DFT results

Within r2SCAN meta-GGA, the (110) AlCo2Si3 surface in #224 (no spin) is found to have a surface energy of 1.9 J/m².

In experiments on TiO2 (brookite, Pbca), the mean surface energy is 1 J/m² (calorimetry). Within r2SCAN meta-GGA, the (001) orthorhombic-I titania surface is found to have a surface energy of 1.2 J/m².

Within r2SCAN meta-GGA, the (121) surface of BeIr2O4 in Pnma is found to have a surface energy of 1.8 J/m².

Within r2SCAN+rVV10, the (130) surface of Mg3V2O8 in Cmce is found to have a surface energy of 1.1 J/m².

Within r2SCAN+rVV10, the (010) Dy2NCl3 surface in #60 is found to have a surface energy of 0.6 J/m².

Within r2SCAN meta-GGA, the (112) Al3CoTi2 surface in #115 is found to have a surface energy of 1.9 J/m².

Within r2SCAN meta-GGA, the (0001) ScTlO3 surface in #148 is found to have a surface energy of 0.9 J/m².

Within r2SCAN meta-GGA, the (011) Ni11Zr36YN12 surface in #25 (no spin) is found to have a surface energy of 1.9 J/m².

Within r2SCAN meta-GGA, the (001) Sr3CsGe4 surface in #59 is found to have a surface energy of 0.1 J/m².

The (10-10) surface of YNbN2 in P63/mmc was studied in r2SCAN meta-GGA, where its surface energy equals 2.1 J/m².

Within r2SCAN meta-GGA, the (10-12) Hf2BN surface in #187 is found to have a surface energy of 2.5 J/m².

the (001) SnBaSeS surface in #14 was studied in r2SCAN+rVV10, where its surface energy equals 0.5 J/m².

Within DFT (PBEsol), the (170) VTiB3 surface in #63 is found to have a surface energy of 3.7 J/m².

Within r2SCAN+rVV10, the (01-12) copper aluminum sulfide surface in #156 is found to have a surface energy of 0.6 J/m².

Within r2SCAN meta-GGA, the (102) AlCuSi2N4 surface in #82 (remark: may be polar) is found to have a surface energy of 2.5 J/m².

the (001) In2Pt2Ni4N surface in #123 (no spin) was studied in r2SCAN meta-GGA, where its surface energy equals 1.3 J/m².

Within r2SCAN meta-GGA, the (001) Al2Ag3Cu2Ni surface in #129 (no spin) is found to have a surface energy of 1.0 J/m².

The (001) surface of Ca17CuMo5ReO36 in P1 was studied in r2SCAN meta-GGA (remark: may be polar), where its surface energy equals 1.0 J/m².

Within r2SCAN meta-GGA, the (100) TcNaO3 surface in #11 is found to have a surface energy of 0.6 J/m².

Within r2SCAN meta-GGA, the (001) Bi2Rh surface in #14 is found to have a surface energy of 0.8 J/m².

The (001) surface of Ni4C in Pmma was studied in r2SCAN meta-GGA, where its surface energy equals 1.1 J/m².

the (0001) Mo2Zr5Ge2C6 surface in #194 was studied in DFT-LDA, where its surface energy equals 1.5 J/m².

Within r2SCAN meta-GGA, the (01-15) Cu4S3 surface in #166 is found to have a surface energy of 0.4 J/m².

Within r2SCAN meta-GGA, the (10-14) Zn2Ir2OsNi15 surface in #166 is found to have a surface energy of 2.2 J/m².